Simulation summary

NbRhCo4 [F-43m]; GGA-PBEsol; formation energy -0.16 eV/atom
MoNi [P4/mmm]; HISS; elastic constant C13 200.3 GPa; elastic constant C33 403.3 GPa; elastic constant C44 156.9 GPa; Poisson's ratio (Hill average) 0.316; longitudinal speed of sound in a polycrystal 6.516 km/s; transverse speed of sound in a polycrystal 3.377 km/s